DFT results

rhombohedral CdHgTeSe [R3m, No. 160] by r2SCAN+rVV10 -> B0 48 GPa
MoN [P63/mmc], (10-11) surface by DFT-r2SCAN -> E_surf 2.14 J m-2